* amorphous InGaZnO4 of low density (5.53 g/cm³), O atom (of a hydroxyl; neighbours Zn at 1.98 Å (which has 4 O), In at 2.15 Å (5 O), In at 2.49 Å (6 O); H at 1.020 Å; 1.02 Å from the defect) at interstitial H (charge +1; as a hydroxyl; nearest metals Zn at 2.3 Å, Ga at 2.5 Å, In at 2.6 Å, Zn at 2.8 Å and In at 2.9 Å): r2SCAN with half a core hole (remark: such values missed their lab check; a learned potential made the glass) O K-edge absorption onset shift relative to the same atom without the defect 1.93 eV, O K-edge absorption centroid shift relative to the same atom without the defect 1.46 eV